Calculated properties

Compound & Space group & System & Method & Calculated widest DOS gap near the Fermi level EF [eV] & Calculated highest occupied to lowest unoccupied eigenvalue gap [eV] \\
\hline
Pt₃SnSeS₇ & No. 1 & - & DD-r²SCANH & 1.343 & 1.343 \\
Zn₃SSeTe & No. 6 & Sb substituting for Te (site 1 of 2), 1 out of 4 & HSE06 hybrid DFT & 1.049 & 0.000 \\